At the r2SCAN level, Al2Se2S (Imm2) shows a volume of 24.4 Å³/atom. At the Meep, on r2SCAN+rVV10 level, titanium niobium carbide (Ti5NbC3) (C2/m) (gap: HSE06, wavelength: 365, period: 100, width: 30, height: 150) shows a wire-grid extinction ratio at 365 nm of 26.4 dB and a wire-grid transmittance at 365 nm of 66 %. At the Meep, on r2SCAN+rVV10 with the gap of HSE06 level, magnesium arsenide (MgAs2) (P21/c) shows a wire-grid extinction ratio at 365 nm of 18.4 dB and a wire-grid transmittance at 365 nm of 72 %. At the r2SCAN+rVV10 level, Ge3AsP2 (C2/m) shows a net magnetic moment of 0.00 μB/atom. According to r2SCAN, scandium zirconium nitride (Sc7ZrN8) (Fm-3m) has a bulk modulus of 221 GPa. According to r2SCAN, V3Ni7 (C2/m) has a volume of 11.1 Å³/atom. At the r2SCAN+rVV10, harmonic level, Tb2O2Se (P-3m1) shows a lowest phonon among the waves that double the cell (negative if imaginary) by r2SCAN of 63 cm⁻¹, a highest phonon at Γ without the LO shift by r2SCAN of 468 cm⁻¹, a lowest optical phonon at Γ (negative if imaginary) by r2SCAN of 108 cm⁻¹, a mean phonon frequency by r2SCAN of 253 cm⁻¹, a zero-point energy by r2SCAN of 47.0 meV per atom and a ratio of the lowest phonon gap's upper edge to its lower (1 if there is no gap) by r2SCAN of 1.29. According to r2SCAN, Ir5Pt4 intermetallic (I4/mmm) has a density of 21.86 g/cm³, an energy above competing phases of 82 meV/atom, a cohesive energy of 6.40 eV/atom and a states at Fermi level of 1.28 per eV per atom. At the r2SCAN level, the (100) surface of RuBe4 intermetallic (Cmcm) shows a surface energy of 2.50 J/m2. According to r2SCAN, thorium ruthenium carbide (ThRu3C) (Pm-3m) has a net magnetic moment of 0.00 μB/atom. According to r2SCAN, Nb2Ru5SiB2 (P4/mbm) has a shear modulus of 163 GPa and a Young's modulus of 413 GPa. According to PBEsol, Sc3AsTe2 (C2/m) has a density of 5.62 g/cm³, an energy above competing phases of 41 meV/atom and a states at Fermi level of 0.55 per eV per atom. At the r2SCAN+rVV10 level, Y4HgTe3 (R-3m) shows a volume of 28.7 Å³/atom. According to r2SCAN, the (021) surface of Ba3Ir intermetallic (Pnma) (remark: perhaps lowered by a distortion) has a surface energy of 0.27 J/m2. According to r2SCAN, lanthanum iron rhodium silicide (LaFeRhSi2) (P4/nmm) (element: Fe) has a range of the isomer shifts of ⁵⁷Fe's sites of 0.00 mm/s and a quadrupole splitting of ⁵⁷Fe of 0.21 mm/s. According to r2SCAN, the (101) surface of rubidium lithium molybdenum oxide (RbLiMoO4) (Cc) has a surface energy of 0.38 J/m2.